1. aqueous-phase [Pd(C2H3N3)(H2O)3]2+, square planar, singlet, ligand bound by 1 ring N, protonated at ring N; ligand, in any protonation state: 1,2,4-triazole: B3LYP-D4/C-PCM with no outer waters bond distance from Pd to the endocyclic N atom of the ligand 1.982 Å, shortest Pd–O(aqua) bond length 2.043 Å, maximum Pd–O(water) bond length 2.071 Å